DFT results

| compound | space group | functional | result |
|---|---|---|---|
| trigonal ZnPtTeO6 | P312, #149 | HSE06 | calculated smallest direct gap 3.79 eV; mass per unit volume 7.89 g cm⁻³; energy relative to competing phases -15 meV/atom |
| trigonal CaBe2As2 | P-3m1, #164 | HSE06+D3 | calculated smallest direct gap 2.03 eV; mass per unit volume 4.14 g cm⁻³; energy relative to competing phases -107 meV/atom |
| monoclinic LuCl3 | C2/m, #12 | HSE06 | calculated smallest direct gap 6.27 eV |
| orthorhombic Sr2HgAs2 | Pmmn, #59 | HSE06 | calculated smallest direct gap 0.58 eV |